First-principles data

r2SCAN+D4 run on ZrSeS (P3m1) finished: enthalpy of formation = -1.69 eV per atom